Within DFT-r2SCAN, thallium tetrafluoroaluminate (P4/mmm, no. 123) is found to have a r2SCAN electronic dielectric constant of 2.72.
Mg2Ag6In (P4_2/mnm, no. 136) (gap: HSE06, wavelength: 365, period: 100, width: 30, height: 150) was studied in PBEsol, with independent particles, where its thin-film refractive index (n) at λ = 365 nm equals 0.92 and its k (film, λ = 365 nm) equals 2.65.
Ba2ZnAs2 (Ibam, no. 72) was studied in HSE06 with spin-orbit coupling where it matters, at 300 K, where its valence-band DOS effective mass m_d* from HSE06 equals 1.55 mₑ.
Within r2SCAN+U, Ba2GdMoO6 (C2/m, no. 12) is found to have a cell volume per atom of 15.2 Å³ per atom.
Within DFT-HSE06, CaMg2Al2N4 (Cm, no. 8) is found to have a calculated electronic band gap of 3.42 eV.
Ba3Cd2Bi2Sb2(401) surface (C2/m, no. 12) was studied in r2SCAN+rVV10, where its work function φ equals 3.79 eV.
Within DFT-r2SCAN, BaBe2Si2O7 (Pmn21) is found to have a phonon mean free path at which the normalized cumulative κ_L reaches 0.5 (BTE with r2SCAN, T = 300 K) of 21.0 nm, an isotropic average of the lattice thermal conductivity tensor at room temperature without isotopic disorder (phonon Boltzmann equation, r2SCAN meta-GGA) of 5.85 W/m·K and a proportion of heat-carrying phonon scattering due to four-phonon interactions in an r2SCAN BTE calculation at room temperature of 6.0 %.
rock-salt calcium monosulfide was studied in r2SCAN, from the elastic constants, where its compressional wave speed in the polycrystal equals 6.78 km s⁻¹, its S-wave velocity V_S of the polycrystalline aggregate equals 4.09 km s⁻¹ and its elastic Debye temperature equals 470 K.
Within r2SCAN with independent particles and HSE06's gap, where absorption reaches 1 per μm, melilite-type Sr2ZnGe2O7 (remark: by direct transitions alone, 0.05 eV above the indirect gap) is found to have a photon energy at which the absorption coefficient reaches 1 μm⁻¹ of 5.09 eV.
Within DFT-r2SCAN, Ga2SiS (I-42d, no. 122) is found to have a net magnetic moment μ of 0.00 μB/atom.
Mg3HfPt4 (Pmma) was studied in DFT-r2SCAN, where its formation energy from the elements equals -1.00 eV atom⁻¹.
SrCd3O4 (Imm2, no. 44) (temperature: 300, mass of: Sr, mass: 40.1) was studied in Boltzmann equation in r2SCAN, with Sr's mass set to 40.1, where its relative coherence contribution to the lattice thermal conductivity at room temperature (BTE, r2SCAN, one element's mass changed) equals 6.52 %, its four-phonon scattering fraction for heat-carrying modes at room temperature from the Boltzmann transport equation with r2SCAN and an altered atomic mass for one element equals 15.0 %, its mean free path above which phonons carry half of the heat at room temperature (Boltzmann transport equation, r²SCAN, altered mass for one element) equals 36.1 nm, its a-axis lattice thermal conductivity κ_lat at room temperature with mass substitution on one element (r2SCAN, phonon BTE) equals 3.88 W/m·K, its κ_l,b (300 K, BTE, r2SCAN, mass substitution on one element) equals 7.76 W/m·K and its κ_L along c at room temperature (r2SCAN BTE, mass of one atomic species changed) equals 3.19 W/m·K.
Er2Si2O7 (C2/m) was studied in DFT-HSE06 (remark: 4f levels left out), where its calculated min. direct gap equals 6.59 eV and its calculated energy gap including spin-orbit interaction equals 6.58 eV.
Within DFT-HSE06, KTbPdO3 (C2/m, no. 12) (remark: 4f levels left out) is found to have a calculated min. direct gap of 2.77 eV.
ZrTi2O (Cmmm, no. 65) was studied in DFT-r2SCAN, where its r2SCAN-calculated λ × mean-squared phonon energy equals 286 meV² and its r2SCAN logarithmically averaged phonon energy ħω_log equals 25.9 meV.
Within DD-r2SCANH with spin-orbit coupling, ordered InAs0.5P0.5 (P-4m2, no. 115) is found to have a calculated electronic band gap of 0.90 eV.
Sc3MgC (Pm-3m, no. 221) was studied in DFT-r2SCAN, where its maximum local moment m_max equals 0.15 Bohr magnetons, its saturation magnetisation μ_0M_s equals 0.12 T, its magnitude of the spin polarization at the Fermi level equals 28 % and its E(lowest non-FM order) − E(FM) equals 12 meV per magnetic atom.
trimolybdenum silicide (P4_2/nbc, no. 133) was studied in DFT-r2SCAN, where its bulk modulus equals 257 GPa.
Cu5Ge (R32, no. 155) was studied in DFT-r2SCAN, where its spectral bandwidth of optical hyperbolicity equals 0.00 eV, its metric chroma (C*) equals 5, its CIELAB L* equals 86, its a* (CIE 1976 L*a*b*) equals 1, its yellowness (b*) equals 4 and its smallest eigenvalue of the plasma frequency tensor equals 6.27 eV.
La3Ni2B2N3 (I4/mmm, no. 139) was studied in linear response in PBEsol, where its electron-phonon coupling constant λ equals 0.45.
Fe2(SO4)3 (R-3) was studied in r2SCAN+U, where its formation energy from the elements equals -1.60 eV atom⁻¹. Experimentally, it has a formation enthalpy of -2583 kJ/mol (298.15 K).
Within r2SCAN+U, orthorhombic FeGaO3 (Pna21) (remark: without LO-TO splitting) is found to have a top zone-centre optical mode of 749 cm⁻¹.
Tl3ScSe3 (P2_1/m, no. 11) was studied in DFT-r2SCAN, where its r2SCAN electronic dielectric constant equals 9.15.
Within DFT-r2SCAN, VFe4Co (P3m1, no. 156) is found to have a net magnetic moment μ of 1.67 μB/atom.